DFT results

Compound & Symmetry & System & Method & Remark & Density of states within about 0.2 eV of the Fermi level [states/eV per atom] & Mean Fermi velocity [10⁵ m/s] \\
\hline
ScAg2Ga & P4/mmm & on the lattice of ScPd2Ga & HSE12 & doubtful: the k-mesh, or the interpolation on it, may be too coarse & 0.334 & 6.323 \\